First-principles data

At the r²SCAN+rVV10 level, trigonal Se5TeTi2Zr (space group P3m1) ((0001) plane strained biaxially by +3%) shows an atomic volume of 25.3 Å^3/atom. At the r²SCAN+D3(BJ) level, C2H6Hg2O6Te2 (space group C2/c) (at 6 GPa) shows an electron effective mass of 0.65 m₀.